At the RPA@r2SCAN level, Hf2WIn (P4/mmm) (remark: doubtful: it includes the strain energy of another functional's geometry) shows an E_form of -0.12 eV per atom. According to r2SCAN+SOC, MgIn2Ru3Ir3Sn3 (Imm2) has an E_form of -0.17 eV per atom. At the DFT-PBEsol level, MgCo3Mn6O16 (P3m1) (remark: not the ground state) shows an E_form of -1.58 eV per atom. At the DFT-PBEsol level, In5GaSb6 (C222) shows an E_form of -0.08 eV per atom.